First-principles data

Ti solute at a symmetric Σ11 (332)/[1-10] tilt boundary in BCC Mo, solute coverage of 1.07 nm⁻² | DFT-r2SCAN (remark: this method missed its lab check; the solute's site lies off the boundary plane) | segregation energy from its most stable site in bulk Mo (negative if bound) (most stable site) 0.10 eV